Calculated properties

the reaction SiH3N(CH3)2* → N(CH3)2* + SiH3* on Ru/Si-terminated CsCl-type RuSi(110) precovered with 14.4 Si per nm², 0.97 nm² cell; rev-vdW-DF2; TS N···Si distance (bond cleavage): 2.06 Å; imaginary frequency of the transition state (magnitude, rigid slab): 198 cm⁻¹; Bader charge on the adsorbate in the transition state (net): -0.38 e; ΔE_ZPE‡ for the forward reaction: -0.02 eV